SnNb2GaSb2 [P-4m2] | MS2 (remark: doubtful: it includes the strain energy of another functional's geometry) | heat of formation: -0.4 eV/atom